formula  symmetry  method  computed electronic band gap [eV]
CeMgSc₄Nb₆O₂₄  P1̄  r²SCAN  2.2
Mg₆SnSe₈  Fm3̄m  HSE06  1.3
TlCoO₂(OH)₂  Pc  HSE06  2.7
Ta₂W₉Sn  I4/mmm  r²SCAN  0.0
ordered AlSb₀.₅As₀.₅  C2  r²SCAN+rVV10  1.5
Ag₃WAsSe₃  R3m  r²SCAN+rVV10  0.9
Ba₂Pb₆La₄V₅S₂₂  P1̄  HSE06  0.7
IrOsSbTeSeS  P21  r²SCAN+rVV10  0.5